First-principles data

At the HSE06 ΔSCF level, the mean line of the regular Al atoms inside the In0.5Al0.5As in a stack of epitaxial In₀.₅Al₀.₅As on In₀.₅Ga₀.₅As(001) with no misfit strain relaxation (remark: one small model of the interface; the alloy is an ordered stand-in) shows a core-level Al 2p binding energy (from the valence band maximum of In0.5Ga0.5As, calibrated to one measured line) of 73.42 eV.
At the RPBE ΔSCF on r2SCAN+rVV10 geometries level, a C atom (bonded to 2 F, and to 2 Ru of the surface) of intact adsorbed CF2 on clean (0001) surface of ruthenium (surface concentration Γ = 0.99 nm⁻²) (remark: not checked against measurements) shows a core-level C 1s binding-energy shift (relative to C bonded to 2 F in gaseous CF2, after adding the adsorbate-free surface's work function) of -6.49 eV.